the gas-phase dissociation Hf(OMe)2 → Hf(OMe) + OCH3 by r2SCAN-D4//ωB97X-D3(BJ) (remark: not checked against measurements) -> ΔE<sub>diss</sub>(0 K) 4.82 eV
homolytic cleavage of the Se–H bond in gaseous SeH by CCSD(T)//ωB97X-D3(BJ) (remark: not checked against measurements) -> ΔE<sub>diss</sub>(0 K) 3.16 eV
unimolecular decomposition of BCl<sub>2</sub>(AsH<sub>3</sub>)(g) to BCl(AsH<sub>3</sub>)(g) and Cl(g) by B2GP-PLYP-D3(BJ)//ωB97X-D3(BJ) (remark: not checked against measurements; a ligand is only loosely held, with no true bond) -> ΔE<sub>diss</sub>(0 K) 3.90 eV
gas-phase dissociation SiMe3(vinyl) → SiMe2(vinyl) + CH3 by ωB97M-V//ωB97X-D3(BJ) (remark: not checked against measurements) -> ΔE<sub>diss</sub>(0 K) 3.94 eV
gas-phase dissociation WO2(OH)(OtBu) → WO(OH)(OtBu) + O by B2GP-PLYP-D3(BJ)//ωB97X-D3(BJ) (remark: not checked against measurements) -> ΔE<sub>diss</sub>(0 K) 7.12 eV
gas-phase dissociation SMe → H2CS + H, parent molecule: methanethiyl radical by PBE0-D3(BJ)//ωB97X-D3(BJ) (remark: not checked against measurements) -> ΔE<sub>diss</sub>(0 K) 2.33 eV
unimolecular decomposition of BHCl(g) to BH(g) and Cl(g) by PBE0-D3(BJ)//ωB97X-D3(BJ) (remark: not checked against measurements) -> ΔE<sub>diss</sub>(0 K) 4.78 eV
homolytic cleavage of the Ag–H bond in gaseous AgH by B2GP-PLYP-D3(BJ)//ωB97X-D3(BJ) (remark: not checked against measurements) -> ΔE<sub>diss</sub>(0 K) 2.15 eV
gas-phase dissociation ZrCl2(OMe) → ZrCl(OMe) + Cl by PBE0-D3(BJ)//ωB97X-D3(BJ) (remark: not checked against measurements; a ground state's spin is unsure) -> ΔE<sub>diss</sub>(0 K) 5.32 eV
bond scission in a free PH<sub>2</sub>(SH) molecule to form PH<sub>2</sub> and SH by r2SCAN-D4//ωB97X-D3(BJ) (remark: not checked against measurements) -> ΔE<sub>diss</sub>(0 K) 2.70 eV
gas-phase dissociation AlMeBr → AlMe + Br by B2GP-PLYP-D3(BJ)//ωB97X-D3(BJ) (remark: not checked against measurements) -> ΔE<sub>diss</sub>(0 K) 2.96 eV
unimolecular decomposition of Mo(O)H<sub>2</sub>(g) to Mo(O)H(g) and H(g) by PBE0-D3(BJ)//ωB97X-D3(BJ) (remark: not checked against measurements) -> ΔE<sub>diss</sub>(0 K) 2.84 eV
the gas-phase dissociation MoCl5(SH) → MoCl4(SH) + Cl by ωB97M-V//ωB97X-D3(BJ) (remark: not checked against measurements) -> ΔE<sub>diss</sub>(0 K) 0.79 eV
loss of one Ag atom from Ag(PH<sub>3</sub>) to give PH<sub>3</sub> in the gas phase by CCSD(T)//ωB97X-D3(BJ) (remark: not checked against measurements) -> ΔE<sub>diss</sub>(0 K) 0.18 eV
the gas-phase dissociation AsMe2(NCO) → AsMe2 + NCO by r2SCAN-D4//ωB97X-D3(BJ) (remark: not checked against measurements) -> ΔE<sub>diss</sub>(0 K) 3.37 eV
the gas-phase dissociation RhBr(CO) → Rh(CO) + Br by B2GP-PLYP-D3(BJ)//ωB97X-D3(BJ) (remark: not checked against measurements) -> ΔE<sub>diss</sub>(0 K) 2.65 eV
unimolecular decomposition of RuOBr<sub>3</sub>(g) to RuBr<sub>3</sub>(g) and O(g) by ωB97M-V//ωB97X-D3(BJ) (remark: not checked against measurements; unsure, as CCSD(T) disagrees) -> ΔE<sub>diss</sub>(0 K) 3.98 eV
gas-phase dissociation Ni(CO)3(SMe2) → Ni(CO)2(SMe2) + CO by r2SCAN-D4//ωB97X-D3(BJ) (remark: not checked against measurements) -> ΔE<sub>diss</sub>(0 K) 1.38 eV
unimolecular decomposition of RhOF(g) to RhO(g) and F(g) by PBE0-D3(BJ)//ωB97X-D3(BJ) (remark: not checked against measurements) -> ΔE<sub>diss</sub>(0 K) 4.00 eV
unimolecular decomposition of GeF<sub>2</sub>(g) to GeF(g) and F(g) by PBE0-D3(BJ)//ωB97X-D3(BJ) (remark: not checked against measurements) -> ΔE<sub>diss</sub>(0 K) 5.50 eV
gas-phase dissociation SnMe3I → SnMe2I + CH3 by PBE0-D3(BJ)//ωB97X-D3(BJ) (remark: not checked against measurements) -> ΔE<sub>diss</sub>(0 K) 2.80 eV
the gas-phase dissociation GaHEt → GaEt + H by PBE0-D3(BJ)//ωB97X-D3(BJ) (remark: not checked against measurements) -> ΔE<sub>diss</sub>(0 K) 1.66 eV
gas-phase dissociation Zr(NMe2)(OH) → Zr(NMe2) + OH by PBE0-D3(BJ)//ωB97X-D3(BJ) (remark: not checked against measurements; a ground state's spin is unsure) -> ΔE<sub>diss</sub>(0 K) 5.45 eV
the gas-phase dissociation B(tBu)Cl2 → BCl2 + tBu by CCSD(T)//ωB97X-D3(BJ) (remark: not checked against measurements) -> ΔE<sub>diss</sub>(0 K) 4.18 eV